{"compound": "amorphous SiO2 with 4.1 Si-CH3 groups/nm²", "system": "O atom (in O2; bonded to O, and to Si of the surface) of reacted O2 (turned into CH3O2 (with CH3 from the slab, on Si)), areal coverage of 0.69 per square nanometer", "method": "PBEsol ΔSCF on r²SCAN+rVV10 geometries", "remark": "its lab check passed, but had no case like this; one small patch, and a learned potential made the glass; other products may be lower", "core-level O 1s binding energy (from the vacuum level of the adsorbate-free surface, calibrated to one measured line) [eV]": 538.32, "core-level O 1s binding-energy shift (relative to the substrate's own line) [eV]": 1.01}